DFT results

Gd2HfO5 in C2/c by DFT-r2SCAN => rms atomic displacement of gadolinium per Cartesian direction at 0 K 0.032 Å, rms atomic displacement of hafnium per Cartesian direction at 0 K 0.029 Å, rms atomic displacement of oxygen per Cartesian direction at 0 K 0.059 Å
CsCl-type RhZn by DFT-r2SCAN => average on-site force constant of Rh 155 N/m, average on-site force constant of Zn 145 N/m
double perovskite Nd2MgIrO6 by DFT-r2SCAN (remark: without LO-TO splitting) => highest Γ-point phonon frequency 693 cm⁻¹
BeS in P42/mnm by DFT-r2SCAN (remark: without LO-TO splitting) => highest Γ-point phonon frequency 620 cm⁻¹